Calculated properties

## amorphous TiO$_2$ with 4.1×10¹⁴ OH/cm², Hf(NO3)4 adsorbed, 1.46 nm² surface unit cell
r2SCAN+rVV10 results
remark: not checked against measurements; one patch of a glass that a learned potential made
molecular adsorption energy (negative if bound): -1.83 eV

## amorphous Ta$_2$O$_5$ with 4.7×10¹⁴ OH/cm², bis(ethylcyclopentadienyl)ruthenium adsorbed on a full inhibitor layer of trimethoxy(propyl)silane (bound by Si(nPr)(OMe)3 + H* → SiC5H13O2* + CH4O; 1.6 per nm²), less one molecule per cell,, 1.27 nm² surface unit cell
HSE06-D3(BJ)//r2SCAN+rVV10 results
remark: not checked against measurements; one patch of a glass that a learned potential made; the slab has a lower form
molecular adsorption energy (negative if bound): -1.28 eV

## clean Ru(0001) surface, (1-ethyl-1,4-cyclohexadiene)(ethylbenzene)ruthenium adsorbed on a full inhibitor layer of 3-hexyne (bound by hexyne → C6H9* + ½ H2; 3.2 per nm²), less one molecule per cell,, 1.57 nm² surface unit cell
rev-vdW-DF2//r2SCAN+rVV10 results
remark: not checked against measurements
molecular adsorption energy (negative if bound): -0.58 eV

## amorphous Al2O3 with 7.2 OH per nm², Mo(CO)6 adsorbed on a full inhibitor layer of ethanethiol (bound by EtSH + OH* → C2H5S* + H2O; 4.5 per nm²), 1.11 nm² cell
r2SCAN+rVV10 results
remark: not checked against measurements; one patch of a glass that a learned potential made; the slab has a lower form
molecular adsorption energy (negative if bound): -0.48 eV

## amorphous SiO$_2$ with 4.1×10¹⁴ OH/cm², RuO4 adsorbed on a full inhibitor layer of HCOOH (bound by HCOOH + OH* → CHO2* + H2O; 4.1 per nm²), 1.45 nm² surface unit cell
r2SCAN+rVV10 results
remark: not checked against measurements; one patch of a glass that a learned potential made; the slab has a lower form
molecular adsorption energy (negative if bound): -0.73 eV

## clean Cu(111) surface, bis(ethylcyclopentadienyl)ruthenium adsorbed on a full inhibitor layer of hexanethiol (bound by HexSH → C6H13S* + ½ H2; 6.1 per nm²), 1.48 nm² surface unit cell
rev-vdW-DF2//r2SCAN+rVV10 results
remark: not checked against measurements
molecular adsorption energy (negative if bound): -0.38 eV

## clean amorphous HfO$_2$, MoOCl4 adsorbed, 1.19 nm² surface unit cell
optB88-vdW//r2SCAN+rVV10 results
remark: not checked against measurements; one patch of a glass that a learned potential made; the adsorbed molecule has a nearly broken bond
molecular adsorption energy (negative if bound): -2.60 eV

## bare (100) face of TiN, bis(ethylcyclopentadienyl)ruthenium adsorbed on a full inhibitor layer of methanethiol (bound by MeSH → CH3S* + ½ H2; 6.2 per nm²), less one molecule per cell,, 1.78 nm² surface unit cell
rev-vdW-DF2//r2SCAN+rVV10 results
remark: not checked against measurements
molecular adsorption energy (negative if bound): -0.59 eV

## bare Mo(110), bis(cyclopentadienyl)dihydridomolybdenum adsorbed, 1.12 nm² cell
RPBE//r2SCAN+rVV10 results
remark: not checked against measurements; the adsorbed molecule has a nearly broken bond
molecular adsorption energy (negative if bound): -1.08 eV

## clean Co(0001) surface, MoCl5 adsorbed on a full inhibitor layer of acetylacetone (enol) (bound by Hacac → C5H7O2* + ½ H2; 2.7 per nm²), 1.47 nm² surface unit cell
r2SCAN+rVV10 results
remark: not checked against measurements; the adsorbed precursor is ionized, so this holds only at about one per cell; the inhibitors move aside, over an unknown barrier
molecular adsorption energy (negative if bound): -2.09 eV

## β-Si3N4(0001) with 6.0 OH and 6.0 NH per nm², carrying the product of O-H* + MoO2Br2 → O-MoO2Br* + HBr, H2 adsorbed, 1.50 nm² cell
rev-vdW-DF2//r2SCAN+rVV10 results
remark: not checked against measurements; the reference surface relaxed to a lower form; the slab has a lower form
molecular adsorption energy (negative if bound): -0.06 eV

## Cu$_2$O(100) slab with 5.6 bridge-bonded OH per nm² (native Cu oxide model), MoCl5 adsorbed on a full inhibitor layer of ethanol (bound by EtOH + OH* → C2H5O* + H2O; 5.6 per nm²), less one molecule per cell,, 1.43 nm² surface unit cell
r2SCAN+rVV10 results
remark: not checked against measurements
molecular adsorption energy (negative if bound): -1.93 eV

## hydroxylated monoclinic ZrO$_2$($\bar{1}$11) with 4.5 bridging OH nm⁻², tricarbonyl(trimethylenemethane)ruthenium adsorbed on a full inhibitor layer of acetylacetone (enol) (bound by Hacac + OH* → C5H7O2* + H2O; 3.0 per nm²), 1.33 nm² surface unit cell
HSE06-D3(BJ)//r2SCAN+rVV10 results
remark: not checked against measurements
molecular adsorption energy (negative if bound): -0.50 eV

## clean C54-TiSi$_2$(001) surface, MoO2Cl2 adsorbed on a full inhibitor layer of aniline (bound by aniline → C6H6N* + H*; 4.5 per nm²), less one molecule per cell,, 1.57 nm² surface unit cell
rev-vdW-DF2//r2SCAN+rVV10 results
remark: not checked against measurements; the slab has a lower form
molecular adsorption energy (negative if bound): -1.05 eV

## Si(100)(2×1) saturated with one OH/H pair per dimer (all OH on one side of the row), bis(ethylcyclopentadienyl)ruthenium adsorbed on a full inhibitor layer of (dimethylamino)trimethylsilane (bound by SiMe3(NMe2) + H* → SiC3H9* + C2H7N; 3.4 per nm²), 1.18 nm² surface unit cell
ωB97M-V//r2SCAN+rVV10 results
remark: not checked against measurements; crowded by its periodic images
molecular adsorption energy (negative if bound): -0.77 eV

## bare Ge(100), with buckled dimers (p(2×2)), GeH4 adsorbed, 1.28 nm² cell
r2SCAN+rVV10 results
molecular adsorption energy (negative if bound): -0.40 eV